According to RPBE//rev-vdW-DF2, CH3CH(CH2)NC adsorbed on the Ni (111) facet (remark: the same calculation in rev-vdW-DF2 missed its lab check) has a formation energy referenced to gas-phase CH4, NH3 and H2 of 5.76 eV.

At the HSE06 (relaxed in HSE06) level, O interstitial in amorphous In-Ga-O (In:Ga = 1:2) (where, in charge state 0, a peroxide bond joins an O with 1.91 and 1.94 Å bonds to Ga and an O with 1.99 and 2.03 Å bonds to Ga, EF at the conduction band bottom, referenced to half the energy of O2) (remark: a learned potential made the glass; not checked against measurements, and a related check on crystals missed; one site in one model) shows a formation energy of the defect in the 0 charge state of 1.05 eV, a formation energy of the defect in the -1 charge state of 0.44 eV and a formation energy of the defect in the -2 charge state of -1.05 eV.

At the RPBE//rev-vdW-DF2 level, CHCHC adsorbed on Hf/N-terminated HfN(100) (remark: the same calculation in rev-vdW-DF2 missed its lab check; the program warned about an electronic state) shows a reaction energy of formation from gaseous CH4 and gaseous H2 of 5.18 eV.

According to r2SCAN, interstitial F in amorphous InGaZnO4 (cooled at 270 K/ps) (at a site where it rests at charge -1 as a fluoride ion, with F bonded to Ga at 1.98 Å, In at 2.18 Å, Fermi level at the conduction band minimum, against ½F2) (remark: a learned potential made the glass; not checked against measurements; one site in one model) has a formation energy of the defect in the -1 charge state of -3.30 eV.

At the HSE06 (relaxed in HSE06) level, F interstitial in amorphous Ga-Zn-O (Ga:Zn = 2:1) (site occupied as fluoride at defect charge -1, F lying 1.99 Å from one Ga and 2.07 and 2.40 Å from two Zn cations, electron chemical potential at the CBM, ½F2 reference state) (remark: a learned potential made the glass; not checked against measurements; one site in one model) shows a formation energy of the defect in the -1 charge state of -3.59 eV.

At the RPBE//rev-vdW-DF2 level, CH3C(O)O adsorbed on the Ru (10-15) facet (remark: the same calculation in rev-vdW-DF2 missed its lab check) shows a formation energy referenced to gas-phase CH4, H2O and H2 of 1.30 eV.

According to HISS, interstitial Cl in a non-crystalline In-Ga-Zn mixed oxide (In:Ga:Zn = 1:3:2 by moles of metal) (at a site where it rests at charge -1 as a chloride ion, with Cl bonded to Zn at 2.37 Å, Ga at 2.60 Å, In at 2.89 Å, Fermi level at the conduction band minimum, against ½Cl2) (remark: a learned potential made the glass; not checked against measurements; one site in one model) has a formation energy of the defect in the -1 charge state of -1.78 eV.

At the optB88-vdW//rev-vdW-DF2 level, the AlH(N(CH3)3) adsorbate on Cu(111) (remark: the same calculation in rev-vdW-DF2 missed its lab check; some starts fell apart, so it may be short-lived) shows a formation energy relative to Al(s), CH4(g), NH3(g) and H2(g) of 1.12 eV.

At the rev-vdW-DF2 level, CH3CH(CH3)NCHC adsorbed on Si-terminated CoSi2(111) (remark: this method missed its lab check) shows a formation energy referenced to gas-phase CH4, NH3 and H2 of 4.48 eV.

According to RPBE//rev-vdW-DF2, CCCHCO adsorbed on the Mo (110) facet (remark: the same calculation in rev-vdW-DF2 missed its lab check) has a formation energy referenced to gas-phase CH4, H2O and H2 of 5.00 eV.

According to HISS, one N atom replacing one O atom in amorphous In-Ga-Zn oxide (In:Ga:Zn atomic ratio 1:1:2) (at an O site with original bond lengths of 1.80 and 1.88 Å (Ga–O) and 1.96 Å (Zn–O), EF at the CBM, relative to ½N2 and ½O2) (remark: a learned potential made the glass; not checked against measurements, and a related check on crystals missed; one site in one model) has a formation energy of the defect in the +1 charge state of 6.61 eV and a formation energy of the defect in the -1 charge state of 3.23 eV.

At the rev-vdW-DF2 level, CH2 on C-precovered Ir(111) (3.9 C/nm²) (slab area 1.03 × 10⁻¹⁴ cm² per cell) (remark: this method missed its lab check on clean surfaces; an adsorbed state may be short-lived; the search may have missed a lower arrangement of the layer) shows a reaction energy of formation from gaseous CH4 and gaseous H2 of 0.93 eV and a coverage-induced change in adsorption energy from the clean surface (positive if weaker) of 0.28 eV.

According to r2SCAN, substitutional C at the Si site near the interface between SiO2 and the polar faces of 4H-SiC (0.8 Å into the 4H-SiC from interface 1, the Si face, (0001), of 4H-SiC against SiO2, at a site bonded to 3 C + 1 O, Fermi level at the VBM of 4H-SiC, against graphite and Si) (remark: one site in one model; includes a wider rearrangement of the stack; its depth differs with its charge; not checked against measurements) has a formation energy, charge state +1 of 4.91 eV.

At the rev-vdW-DF2 level, atomic C adsorbed on Co/Si-terminated CoSi(100) (remark: this method missed its lab check; the surface itself rearranges) shows a reaction energy of formation from gaseous CH4 and gaseous H2 of 2.56 eV.

At the r2SCAN level, substitutional Cl on the O site in amorphous In-Zn-O (In:Zn = 2:1) (former O site (4 × In, originally 2.07, 2.15, 2.23, 2.52 Å), EF at CB edge, vs. 1/2 Cl2 and 1/2 O2) (remark: a learned potential made the glass; not checked against measurements; one site in one model; includes a lasting rearrangement of the glass) shows a formation energy of the defect in the +1 charge state of 0.65 eV.

According to r²SCAN+rVV10//rev-vdW-DF2, cyclo[CH2CH2CHCHCH2CHCHCH] adsorbed on Rh(211) (remark: the same calculation in rev-vdW-DF2 missed its lab check; the slab's lower magnetic state isn't used) has a reaction energy of formation from gaseous CH4 and gaseous H2 of 6.23 eV.

According to RPBE//rev-vdW-DF2, MoH2Cp adsorbed on Si-terminated Mo5Si3(110) (remark: the same calculation in rev-vdW-DF2 missed its lab check) has a formation energy with Mo(s), CH4(g) and H2(g) as reference states of 5.03 eV.

At the RPBE//rev-vdW-DF2 level, Ta(NH3)I2 on N-terminated ε-TaN(10-11) (remark: the same calculation in rev-vdW-DF2 missed its lab check; some starts fell apart, so it may be short-lived) shows a formation energy relative to Ta(s), HI(g), NH3(g) and H2(g) of -3.81 eV.

According to RPBE//rev-vdW-DF2, Ni(acac) adsorbed on Al/Ni-terminated NiAl(110) precovered with 12.8 Al per nm² (0.94 nm² cell, acac: acetylacetonate) (remark: the same calculation in rev-vdW-DF2 missed its lab check on clean surfaces; an adsorbed state may be short-lived) has a formation energy relative to Ni(s), CH4(g), H2O(g) and H2(g) of 4.96 eV.

At the RPBE//rev-vdW-DF2 level, SiClI on Si-terminated tetragonal WSi2(112) (remark: the same calculation in rev-vdW-DF2 missed its lab check) shows a formation energy referenced to gas-phase HCl, SiH4, HI and H2 of -1.56 eV.

According to RPBE//rev-vdW-DF2, Al(CH3)* on Al/Ir-terminated IrAl(110) (remark: the same calculation in rev-vdW-DF2 missed its lab check) has a formation energy with Al(s), CH4(g) and H2(g) as reference states of -1.00 eV.

According to RPBE//rev-vdW-DF2, SiClF2* on Si-terminated PtSi(011) (setting with b < a < c) (remark: the same calculation in rev-vdW-DF2 missed its lab check) has a formation energy referenced to gas-phase HF, SiH4, HCl and H2 of -3.49 eV.

According to r2SCAN, interstitial O2 in a-In2O3 (at a site next to a void, relaxing in charge state 0 to triplet O2 with one O not bonded to any metal and the other bonded to In at 2.54 Å, Fermi level at the CBM, relative to O2 gas) (remark: a learned potential made the glass; not checked against measurements, and a related check on crystals missed; without dispersion; one site in one model; in a larger cell the conduction band may take its electrons) has a formation energy of the defect in the -2 charge state of 0.77 eV.

At the r²SCAN+rVV10//rev-vdW-DF2 level, the SiClN(C(CH3)(NCH(CH3)2))(CH(CH3)2) adsorbate on the Ni/Si-terminated NiSi(111) slab (remark: the same calculation in rev-vdW-DF2 missed its lab check; the surface itself rearranges) shows a formation energy w.r.t. CH4(g), NH3(g), SiH4(g), HCl(g) and H2(g) of 4.08 eV.

According to r²SCAN+rVV10//rev-vdW-DF2, atomic Si adsorbed on Si-terminated tetragonal MoSi2(112) precovered with 4.8 Si per nm² (1.24 nm² cell) (remark: the same calculation in rev-vdW-DF2 missed its lab check on clean surfaces; an adsorbed state may be short-lived) has a reaction energy of formation from gaseous SiH4 and gaseous H2 of -0.11 eV and a coverage-induced change in adsorption energy from the clean surface (positive if weaker) of -0.04 eV.

According to RPBE//rev-vdW-DF2, CH3N(CH)N adsorbed on Pt(111) (remark: the same calculation in rev-vdW-DF2 missed its lab check) has a formation energy referenced to gas-phase CH4, NH3 and H2 of 4.99 eV.

At the optB88-vdW//rev-vdW-DF2 level, RuI on Ru/Si-terminated RuSi(110) (CsCl prototype) (remark: the same calculation in rev-vdW-DF2 missed its lab check) shows a formation energy with Ru(s), HI(g) and H2(g) as reference states of -0.21 eV.

At the HISS level, interstitial H in a non-crystalline In-Ga-Zn mixed oxide (In:Ga:Zn = 5:1:6 by moles of metal) (site average, EF at the conduction-band edge, referenced to ½H2) (remark: a learned potential made the glass; not checked against measurements; some of its traps are shallow in r2SCAN, and may ionise in a larger cell) shows a formation energy of the defect in the -1 charge state of 0.45 eV.

At the r²SCAN+rVV10//rev-vdW-DF2 level, CHOH adspecies on the Al termination of Al3Ta(110) (remark: the same calculation in rev-vdW-DF2 missed its lab check) shows a formation energy referenced to gas-phase CH4, H2O and H2 of 1.93 eV.

According to r²SCAN+rVV10//rev-vdW-DF2, Al-terminated RuAl(100) with an adsorbed N atom (remark: the same calculation in rev-vdW-DF2 missed its lab check) has a reaction energy of formation from gaseous NH3 and gaseous H2 of 0.46 eV.

According to RPBE//rev-vdW-DF2, SiH2Cl adsorbed on Si-terminated C54-TiSi2(111) (remark: the same calculation in rev-vdW-DF2 missed its lab check) has a formation energy referenced to gas-phase SiH4, HCl and H2 of -0.68 eV.

According to HSE06, oxygen interstitial close to the amorphous SiO2/amorphous InGaZnO4 interface (6.2 Å into the amorphous InGaZnO4 from interface 2, bonded to 1 In + 1 O + 1 Zn at charge +2, bonded to 2 Ga + 1 In + 1 Zn at charge -2, Fermi level at the VBM of amorphous InGaZnO4, against O2 molecules) (remark: one site in one model; not converged with the cell's size; an unsure charge correction; not checked against measurements) has a formation energy, charge state +2 of -1.36 eV.